Simulation summary

Crystal & Space group & System & Method & Remark & Result \\
\hline
ordered MgGa$_{0.5}$Al$_{1.5}$O$_4$ & R3m & - & SevenNet-l3i5 (machine-learned potential) & - & Hill shear modulus 92.73 GPa; Hill Young's modulus E$_H$ 237.1 GPa; elastic stiffness coefficient c$_{11}$ 330.4 GPa; elastic stiffness coefficient c$_{12}$ 116.1 GPa; elastic stiffness coefficient c$_{13}$ 92.08 GPa; elastic stiffness coefficient c$_{33}$ 342.1 GPa \\
InSiO$_3$ & P-31m & uniaxially strained by -2% along [1-100] & r²SCAN & - & atomic volume 13 Å³ per atom \\
AlNi$_2$RuC & P4/mmm & - & optPBE-vdW & - & N(E) within ~0.2 eV of E$_F$ 0.520 states/eV per atom \\
C$_6$BrI$_2$N$_3$O$_6$ & C2 & - & N12 & doubtful & average electron effective mass 5.92 m_e \\